How well do first-principles methods describe NH3SO3 (Pbca)?

Density
- lab: 2.13 g/cm³
- calculated, r²SCAN+rVV10: 2.22 g/cm³

Formation energy
- lab: -161.3 kcal/mol, or -0.8743 eV/atom (formation enthalpy, 298 K)
- lab: -675 kJ/mol, or -0.874 eV/atom (formation enthalpy, 298 K)
- lab: -674.9 kJ/mol, or -0.8744 eV/atom (formation enthalpy, single crystal, 298.15 K)
- calculated, r²SCAN+rVV10: -0.966 eV/atom